Calculated properties

When a Ga atom (bonded to 4 O; 3.22 Å from the defect) at interstitial H (charge -1; as H on metal; nearest metals Zn at 1.8 Å, In at 2.0 Å, Ga at 2.8 Å, Ga at 3.1 Å and In at 3.2 Å) in amorphous InGaZnO4 is calculated with r2SCAN (remark: such values missed their lab check; a learned potential made the glass; usually not the lowest form at this charge), the ⁷¹Ga QCC (C_Q) is 18.7 MHz and the electric-field-gradient (EFG) asymmetry η is 0.37.